| compound | system | theory | remark | result |
|---|---|---|---|---|
| monoclinic β-Ga2O3 (C2/m) with 2.78% of the O atoms replaced by Se (1.6×10²¹ cm⁻³) | periodic array of neutral dopants, site beside 3 Ga (1 of them tetrahedral), at the undoped r2SCAN lattice, no spin-orbit coupling | DFT-r2SCAN | not checked against measurements | calculated mean energy of the second-lowest impurity band in the gap (above the valence band edge) 0.80 eV; calculated bottom of the second-lowest impurity band in the gap (above the valence band edge) 0.63 eV; calculated top of the second-lowest impurity band in the gap (above the valence band edge) 0.91 eV; filling of the second-lowest impurity band in the gap 100 %; share on Se of the second-lowest impurity band in the gap 36 %; share on Se's neighbors of the second-lowest impurity band in the gap 8 % |
| tellurium-doped 4H-SiC (P6_3mc) containing 1.3×10²¹ cm⁻³ of substitutional Te_C (2.78% of that sublattice) | periodic array of neutral dopants, site beside 4 Si (hexagonal), at the undoped r2SCAN lattice, site symmetry m, no spin-orbit coupling | LAK on r2SCAN geometries | not checked against measurements; another form is close in energy, and other methods may prefer it; the valence band edge is ill-defined | calculated mean energy of the second-lowest impurity band in the gap (above the valence band edge) 2.10 eV; calculated bottom of the second-lowest impurity band in the gap (above the valence band edge) 1.82 eV; calculated top of the second-lowest impurity band in the gap (above the valence band edge) 2.33 eV; filling of the second-lowest impurity band in the gap 100 %; share on Te of the second-lowest impurity band in the gap 6 %; share on Te's neighbors of the second-lowest impurity band in the gap 23 % |